{"compound": "PbIBr2", "space_group": "C2/m", "method": "HSE06+D3", "computed minimum direct band gap [eV]": 1.671}